Calculated properties

* silicon-I, N-Se pair (N_{Si}–Se_{Si}), charge +1, atom: Si with 1 N at 1.83 Å and 3 Si at 2.35 to 2.43 Å, 1.8 Å from the defect: HSE06 ΔSCF on r2SCAN geometries (remark: such values missed their lab check; one k-point can split like atoms by about 0.3 eV; the frozen core may make Si's shifts 10 to 20% too large) Si 2p XPS chemical shift relative to the defect-free host 1.19 eV